First-principles data

[DFT (PBEsol)] tetragonal Ti2Ta2NbNi5 in No. 123: density of states within about 0.2 eV of the Fermi level = 1.030 states/eV per atom
[DFT (PBEsol)] MgZrRuIn in P4mm, +3% uniaxial strain along [110], other dimensions held: density of states within about 0.2 eV of the Fermi level = 0.488 states/eV per atom, mean Fermi velocity = 4.275 10⁵ m/s, energy relative to the unstrained cell = 8.871 meV/atom, uniaxial stress, positive in tension = 4.982 GPa
[AM05] hexagonal TaHf2N3 in No. 187: density of states within about 0.2 eV of the Fermi level = 0.567 states/eV per atom
[RPBE] rocksalt InSb: density of states within about 0.2 eV of the Fermi level = 0.691 states/eV per atom, mean Fermi velocity = 9.376 10⁵ m/s
[DFT-LDA] LaYCuS4 in I4mm, at 5 GPa: density of states within about 0.2 eV of the Fermi level = 0.158 states/eV per atom
[BLYP] tetragonal Ni2Cu3Al3 in No. 99, at 15 gigapascals: density of states within about 0.2 eV of the Fermi level = 0.361 states/eV per atom
[rev-vdW-DF2] hexagonal WTaSe2Te2 in No. 187, uniaxial strain ∥ [1-100]: +1.6%, transverse dimensions constant: density of states within about 0.2 eV of the Fermi level = 0.547 states/eV per atom, energy relative to the unstrained cell = 2.360 meV/atom, uniaxial stress, positive in tension = 2.209 GPa
[DFT (PBE)] trigonal HfSi2C3 in No. 156: density of states within about 0.2 eV of the Fermi level = 0.273 states/eV per atom
[PW91] cubic ordered Ge0.75Sn0.25 in No. 225: density of states within about 0.2 eV of the Fermi level = 0.524 states/eV per atom, mean Fermi velocity = 12.22 10⁵ m/s
[optB88-vdW] tetragonal InBi in No. 129: density of states within about 0.2 eV of the Fermi level = 0.271 states/eV per atom
[DFT (PBE)] rhombohedral Mn3Te4 in No. 166: density of states within about 0.2 eV of the Fermi level = 0.690 states/eV per atom, spin polarisation near the Fermi level = 27.56 %, largest spin moment on one atom = 3.717 μB
[DFT (PBE)] L12 Pt3Fe (remark: not the ground state): density of states within about 0.2 eV of the Fermi level = 1.076 states/eV per atom, mean Fermi velocity = 3.220 10⁵ m/s, spin polarisation near the Fermi level = -35.08 %, shear modulus (Hill average) = 81.45 GPa, Young's modulus (Hill average) = 218.1 GPa, elastic constant C11 = 305.4 GPa
[r2SCAN+rVV10] tetragonal ordered Hf0.5Ti0.5N in No. 123: density of states within about 0.2 eV of the Fermi level = 0.394 states/eV per atom, mean Fermi velocity = 7.664 10⁵ m/s
[DFT (PBEsol)] B2 MgAg in Pm-3m: density of states within about 0.2 eV of the Fermi level = 0.280 states/eV per atom, mean Fermi velocity = 12.72 10⁵ m/s, shear modulus (Hill average) = 31.84 GPa, Young's modulus (Hill average) = 83.42 GPa, elastic constant C11 = 90.99 GPa, elastic constant C12 = 64.15 GPa; vs measured: C11 = 84 GPa (B2, single crystal, 298 K), C12 = 56 GPa (B2, single crystal, 298 K)
[PW91] orthorhombic TiMoN in No. 74: density of states within about 0.2 eV of the Fermi level = 0.613 states/eV per atom
[DFT (PBE)] AuMnP in P-62m: density of states within about 0.2 eV of the Fermi level = 0.764 states/eV per atom, spin polarisation near the Fermi level = -31.60 %, largest spin moment on one atom = 3.641 μB
[r2SCAN meta-GGA] simple cubic Sb, at 3 gigapascals: density of states within about 0.2 eV of the Fermi level = 0.450 states/eV per atom, mean Fermi velocity = 16.42 10⁵ m/s
[SCAN] NaCl-type CdSe (remark: doubtful): density of states within about 0.2 eV of the Fermi level = 0.082 states/eV per atom
[SCAN] NbMo in Cmmm, -3% biaxial strain in the (001) plane: density of states within about 0.2 eV of the Fermi level = 0.576 states/eV per atom, mean Fermi velocity = 7.992 10⁵ m/s, energy relative to the unstrained cell = 29.91 meV/atom, mean in-plane stress, positive in tension = -10.13 GPa
[DFT-LDA] cubic NbN: density of states within about 0.2 eV of the Fermi level = 0.481 states/eV per atom, mean Fermi velocity = 8.420 10⁵ m/s
[rev-vdW-DF2] orthorhombic HfZrTiN3 in No. 44, -0.75% biaxial strain parallel to (001): density of states within about 0.2 eV of the Fermi level = 0.383 states/eV per atom, energy relative to the unstrained cell = 2.032 meV/atom, mean in-plane stress, positive in tension = -3.978 GPa
[DFT (PBEsol)] hexagonal PtSi in No. 194: density of states within about 0.2 eV of the Fermi level = 0.353 states/eV per atom, mean Fermi velocity = 9.082 10⁵ m/s, energy relative to the Pnma structure = 105.3 meV/atom
[RPBE] CdGeCO in P3m1, on the lattice of SnGeCO: density of states within about 0.2 eV of the Fermi level = 0.529 states/eV per atom, mean Fermi velocity = 3.661 10⁵ m/s
[rev-vdW-DF2] monoclinic MnGeO2 in No. 12: density of states within about 0.2 eV of the Fermi level = 0.234 states/eV per atom, spin polarisation near the Fermi level = -16.62 %, largest spin moment on one atom = 4.131 μB
[r2SCAN meta-GGA] hexagonal LiAl3 in No. 194, with the lattice vectors of LiZn3 (remark: doubtful): density of states within about 0.2 eV of the Fermi level = 0.322 states/eV per atom
[WC] CdSiSb2 in P4/mmm, on the lattice of ZnSiSb2: density of states within about 0.2 eV of the Fermi level = 0.470 states/eV per atom
[DFT (PBEsol)] hexagonal ordered Ru2Ge0.5Si0.5 in No. 187: density of states within about 0.2 eV of the Fermi level = 1.355 states/eV per atom, spin polarisation near the Fermi level = -16.42 %, largest spin moment on one atom = 0.349 μB
[GFN1-xTB (tight binding)] Ge3C2 in Cm, +0.75% biaxial strain in the (001) plane (remark: doubtful: it relaxed to a cell whose proportions differ from the given one's by over 8%): density of states within about 0.2 eV of the Fermi level = 0.152 states/eV per atom, energy relative to the unstrained cell = 0.759 meV/atom, mean in-plane stress, positive in tension = 1.043 GPa
[r2SCAN meta-GGA] tetragonal ZrW2N3 in No. 139: density of states within about 0.2 eV of the Fermi level = 0.475 states/eV per atom
[DFT (PBEsol)] orthorhombic HfVSe4 in No. 65: density of states within about 0.2 eV of the Fermi level = 0.648 states/eV per atom, spin polarisation near the Fermi level = 82.56 %, largest spin moment on one atom = 1.319 μB
[r2SCAN meta-GGA] NbAg in Pmma: density of states within about 0.2 eV of the Fermi level = 0.599 states/eV per atom, mean Fermi velocity = 5.082 10⁵ m/s
[r2SCAN+rVV10] Fe2Co3Ag3 in P4mm, +1.5% uniaxial strain along [001]: density of states within about 0.2 eV of the Fermi level = 0.640 states/eV per atom, largest spin moment on one atom = 3.127 μB